Computed values

Q: What does HSE give for Pt(Ga) in GaAl3P4 (P-43m) (atomically ordered alloy)?
A: The emission width at 300 K (hole capture at charge -1) is 0.29 eV.

Q: What does DD-RSH-CAM give for Cu(Ge) in Ge4SeS3 (P-1) (ordered alloy, host site 2i (neighbors: 2 × S, 1 × Se, ⟨d⟩ = 2.48 Å)) (remark: this method missed its lab check on levels)?
A: The emission width at 300 K (electron capture at charge 0) is 0.27 eV.

Q: What does DD-RSH-CAM give for Ag(i) in tungsten trioxide (P21/c) (remark: a lower state may be missing; this method missed its lab check on levels)?
A: The emission width at 300 K (electron capture at charge +2) is 0.72 eV.

Task: estimate the DD-RSH-CAM result for Pt(Y) in YAl3N4 (Cm) (atomically ordered alloy).
Answer: emission width at 300 K (hole capture at charge -1) 0.51 eV

Task: estimate the HSE result for Pb(Ga) in Ga3AlP4 (P-43m) (atomically ordered alloy) (remark: this method missed its lab check on levels).
Answer: emission width at 300 K (hole capture at charge 0) 0.28 eV

Q: What does DD-RSH-CAM give for W(Ba) in rhombohedral barium titanate?
A: The emission width at 300 K (hole capture at charge +3) is 0.68 eV.

Q: What does HSE give for Ru on Zn's site in zinc-blende ZnS (F-43m)?
A: The emission width at 300 K (electron capture at charge +1) is 0.38 eV.

Q: What does DD-RSH-CAM give for Cu on Cd's site in Mg3CdTe4 (P-43m) (an ordered alloy) (remark: a charge may not be stable; this method missed its lab check on levels)?
A: The emission width at 300 K (electron capture at charge 0) is 0.27 eV.

Task: estimate the DD-RSH-CAM result for vanadium incorporated on the Al sublattice in InAl3As4 (P-43m) (atomically ordered alloy) (remark: this method missed its lab check on levels).
Answer: emission width at 300 K (hole capture at charge -1) 0.26 eV

Q: What does DD-RSH-CAM give for Pd(i) in alpha-calcium fluoride (remark: a lower state may be missing; this method missed its lab check on levels)?
A: The emission width at 300 K (electron capture at charge +2) is 0.95 eV.

Q: What does HSE give for Rh(Zr) in HZO (P21) (atomically ordered alloy)?
A: The emission width at 300 K (hole capture at charge -2) is 0.74 eV.